{"formula": "Li3PSe3S", "sg": "Cm", "xc": "DFT (PBEsol)", "V/N [Å3/atom]": 21.5}